First-principles data

Within rev-vdW-DF2, HI adsorbed on Si-terminated IrSi(011) (axes b < a < c) precovered with 8.9 I per nm² (A = 1.57 nm²) is found to have a I-H bond length within the adsorbate of 1.65 Å.